compound & system & functional & remark & ¹⁷O quadrupolar coupling constant C_Q [MHz] \\
\hline
amorphous In-Ga-Zn oxide (In:Ga:Zn = 1:2:1) & O atom (bonded to 2 In, 1 Ga and 1 Zn at 1.92 to 2.29 Å), defect-free, quenched sample 4 & HSE06 on r2SCAN geometries & such values missed their lab check; a learned potential made the glass & 2.79 \\